K2BaFe6O11 (space group P4bm) was studied in r2SCAN+U, where its largest atomic moment equals 3.70 μB, its magnetisation equals 0.00 T and its lead of parallel spins over the best other order equals -292 meV per magnetic atom.
Within r2SCAN, Ba2GaSe3 (space group P-1) is found to have a density of 4.47 g/cm³, an energy above competing phases of 41 meV/atom and a cohesive energy of 4.20 eV/atom.
Co2Rh4Be3Al2 (space group R-3m) was studied in PBEsol+DMFT at 600 K with a fixed double counting, where its magnetic ions' share of the states at the poorer edge of the gap by DMFT, taken as 0 if there is no gap or a wide band sets it equals 0.00 %.
GaAlS3 (space group P-3m1) (non-spin-polarized) was studied in r2SCAN+rVV10, where its density equals 3.48 g/cm³, its cohesive energy equals 4.12 eV/atom and its states at Fermi level equals 0.117 per eV per atom.